First-principles data

MgSiSb2 (space group I-42d)
functional: DFT-r2SCAN
theoretical bandgap energy: 1.18 eV

Tl<sub>2</sub>GeI<sub>4</sub> (space group P2<sub>1</sub>2<sub>1</sub>2)
functional: DFT-HSE06
theoretical bandgap energy: 2.64 eV